At the r2SCAN+rVV10 level, the reaction SiH2(g) + NH2* → NH(SiH3)* (insertion in a surface bond) at a surface In atom on otherwise hydrogen-covered InN(0001) surface (H on three top atoms in four, a neighbouring In bears H, 1.30 nm² cell) (remark: the surface rearranged as it relaxed) shows a r(Si-N), bond formed, in the product geometry of 1.69 Å and a r(Si-H), bond formed, in the product geometry of 1.48 Å.